Q: What does PBEsol give for Al2Pd (space group Fm-3m, no. 225) (remark: without LO-TO splitting)?
A: The highest Γ-point phonon frequency is 283 cm-1.

Task: estimate the SCAN result for NaHSe (space group R-3m, no. 166) (remark: doubtful: it includes the strain energy of another functional's geometry).
Answer: formation energy per atom -0.69 eV/atom
Experiment gives NaHSe (phase not stated) a formation enthalpy of -27.8 kcal/mol (298 K).

Task: estimate the SevenNet-0 (machine-learned potential) result for HfKF5 (space group Immm, no. 71).
Answer: atomic volume 20.5 Å^3/atom

Task: estimate the RS-DDH result for Ca4TeSe3 (space group R-3m, no. 166).
Answer: calculated minimum direct band gap 3.509 eV

Q: What does HSE06 give for ZnMgSr (space group P4/nmm, no. 129)?
A: The incompressibility is 27 GPa.

Q: What does PBEsol give for VRuO4 (space group Cmmm)?
A: The atomic volume is 9.9 Å^3/atom.

Task: estimate the HSE06 result for MgCsBr3 (space group P63/mmc, no. 194) (on the lattice of CsMgI3).
Answer: calculated band-gap energy 4.82 eV

Task: estimate the PET-OMat-S (machine-learned potential) result for Al3PdLa3Si2 (space group P-62m, no. 189).
Answer: formation energy per atom -0.71 eV/atom

Q: What does optB86b-vdW give for IrMoV2 (space group Fm-3m, no. 225)?
A: The electronic density of states near the Fermi level (within about 0.2 eV) is 1.082 states/eV per atom, the G_VRH is 115.5 GPa, the Young's modulus (Voigt–Reuss–Hill average) is 302.6 GPa, the C11 is 431.6 GPa, the C12 is 183.0 GPa and the C44 is 109.9 GPa.

Q: What does N12 give for ZnIr3Y2 (space group R-3m, no. 166)?
A: The atomic volume is 17.5 Å^3/atom.

Task: estimate the r2SCAN+rVV10 result for YLaO3 (space group P63/mmc, no. 194).
Answer: atomic volume 16.6 Å^3/atom

Task: estimate the r2SCAN result for AgZn3InS5 (space group P1).
Answer: atomic volume 21.4 Å^3/atom

Task: estimate the HSE06 result for IrLuF6 (space group R-3, no. 148).
Answer: calculated minimum direct band gap 4.588 eV

Task: estimate the HSEsol result for ZnCuPtSr (space group R3m, no. 160).
Answer: atomic volume 21.2 Å^3/atom

Q: What does PBEsol+DMFT give for TiGe2O6 (space group P-31m, no. 162)?
A: The maximum PM-phase persistent d-shell moment is 0.000 μB and the largest instantaneous d-shell magnetic moment is 1.131 μB.

Q: What does PBEsol give for Zn2Ni4ScYSr2 (space group C222, no. 21)?
A: The formation energy per atom is -0.18 eV/atom.

Task: estimate the r2SCAN result for SnTi3 (space group Pm-3m, no. 221) (+1% uniaxial strain along [111], other dimensions held).
Answer: wavenumber of the lowest-lying optical phonon at the Brillouin zone centre (negative if imaginary) 157.6 cm-1

Q: What does LDA give for Ta2BaAs2O11 (space group R-3m, no. 166) (+2.4% biaxial strain in the (11-20) plane, other dimensions held)?
A: The calculated band-gap energy is 2.48 eV.

Task: estimate the PBEsol result for MgH4O2Br2 (space group C2/m, no. 12).
Answer: atomic volume 15.6 Å^3/atom

Q: What does r2SCAN+SOC give for IrLiRb2I4Br2 (space group C2/m, no. 12)?
A: The alloy formation enthalpy from the P-3m1 parent compounds Rb2LiIrBr6 and Rb2LiIrI6 is -2.590 meV per atom.

Task: estimate the LDA result for Cs2VI3F (space group Immm).
Answer: net spin moment 0.43 μB/atom

Task: estimate the PET-MAD-S 1.6 (machine-learned potential) result for Ti2TaHfN4 (space group Pmmm, no. 47).
Answer: G_VRH 123.5 GPa, Young's modulus (Voigt–Reuss–Hill average) 318.5 GPa, Poisson's ratio (Hill) 0.289, longitudinal wave speed c_L in a polycrystal 6.395 km s⁻¹, polycrystalline transverse sound velocity 3.482 km s⁻¹ and elastic-constant Debye temperature T_D 529.5 K

Q: What does HISS give for WLuSr2O6 (space group C2/m, no. 12)?
A: The calculated band-gap energy is 0.00 eV.

Task: estimate the optB88-vdW result for MnW2S4Se2 (space group P3m1, no. 156) (remark: not the ground state).
Answer: net spin moment 0.11 μB/atom